HSE06 gives Zn2CdMgTe4 in I-42m, No. 121 (carriers: both) a minimum vertical separation between the two highest valence bands near the VBM (HSE06) of 0.04 eV and a heavier of the HSE06 electron and hole DOS masses of 0.60 m_0. r2SCAN gives Al4NiSrSi2 in R-3m, No. 166 a formation energy from the elements of -0.4 eV per atom. r2SCAN predicts that BeZn2MgTe4 in I-4, No. 82 has a V/N of 28 Å^3/atom. r2SCANh, of the electrons alone, at long wavelengths predicts that Nb3LaO6 in P6322, No. 182 has a birefringence δ of 1.029 and a refractive index n of 2.821. HSE06 gives BeZnSi2N4 in I-4, No. 82 a total magnetic moment per atom of 0.0 Bohr magnetons per atom. a learned potential, on a structure that the potential relaxed and DFT didn't predicts that LiBe5NOF12 in P1 has a volume of the MLFF-optimized structure without DFT optimization of 11.60 Å^3/atom, a formation energy from a machine-learning potential on its own relaxed structure without DFT relaxation of -3.063 eV per atom and a MLIP energy above competing phases (MLIP-relaxed structure, no DFT relaxation) of 0.0 meV/atom. r2SCAN+U gives Cu2O3(001) in Fdd2, No. 43 (remark: may be polar) a surface energy of 0.9 J/m^2. PBEsol gives the (111) surface of Rh5Si3 in Pbam a surface energy of 2.3 J/m^2. the Boltzmann equation for a metal (on r2SCAN's electron-phonon coupling, with PBEsol's spin-orbit correction) predicts that NbHfAs in Pnma, No. 62 (spin-orbit: if heavy) has a phonon-limited electrical resistivity at 300 K of 52.72 μΩ cm, a ρ_ph(300 K) along the best-conducting direction (r2SCAN, SOC-corrected where applicable) of 45.79 μΩ cm, a r2SCAN electrical resistivity anisotropy ratio (max/min, including any SOC correction) of 1.57, an electron mean free path at 300 K of 4.7 nm, a r2SCAN Drude scattering time τ of electrons at 300 K, including any SOC correction of 10.4 fs and a r2SCAN resistivity of a square wire of width 8 nm at 300 K, including any spin-orbit correction of 66.1 μΩ cm. r2SCAN+rVV10 gives Y2RhIrTe2 in I-42d a D_calc of 8.85 g/cm³, a formation energy with respect to competing phases of 112 meV/atom and an E_coh of 5.64 eV per atom. r2SCAN predicts that Al5GaSc2(112) in P4/mmm, No. 123 has a work function Φ of 4.3 eV. r2SCAN+rVV10 predicts that SnTiCdSe4Br2(10-16) in P3m1, No. 156 has a surface energy of 0.3 J/m^2.